Calculated properties

- NbGaSr₂O₆ (space group Fm3̄m): r2SCAN+D3(BJ)-ATM atomic volume 12.2 Å³ per atom